DFT results

| Crystal | Space group | System | Theory | Remark | Calculated occupied-unoccupied gap [eV] |
|---|---|---|---|---|---|
| LiGaSSe | Pmn21 | As substituting for Se, 25% As | r2SCAN meta-GGA | doubtful: the moment doesn't fit the electron count, so bands are partly filled on this k-mesh | 0.000 |
| Ba2Ge | Pnma | substitutional Sr impurity at the Ba site (Sr_Ba) (4-fold site), Sr doping level: 6.25% | DFT (PBEsol) | - | 0.000 |